Computed values

At the r2SCAN+rVV10 with HSE06 band edges level, substitutional P on the Si site (P$_{Si}$) in Sn$_8$Ba$_{13}$Si$_6$As$_{22}$ [I-42m] (4d site at (0, 0.5, 0.25), at the chemical potential limit giving the lowest defect formation energy) (remark: further charges may be stable) shows a defect formation energy of the +1 charge state for E$_F$ at the valence band edge of 0.20 eV and a defect formation energy of the -1 charge state for E$_F$ at the valence band edge of 2.33 eV.
According to r²SCAN, the (102) surface of Ba2CuF6 [I4/mmm] (ending in half a plane of F over Ba) has an offset of the empty surface band minimum below the bulk CBM of 0.44 eV and a mean in-plane tensile surface stress of 0.7 N/m.
At the r²SCAN level, a (100)-oriented AlMn$_4$Zr surface [F-43m] (outermost layer half a plane of Al, subsurface 2 Mn) shows a γ$_{surf}$ of 1.95 J m⁻².
According to r2SCAN with HSE06 band edges, F vacancy in Cs2BeF4 [P21/c] (site 4e at 0.03 0.66 0.42, in the growth that favours it most) has a formation energy (E$_F$ = E$_g$/2) of -1.51 eV.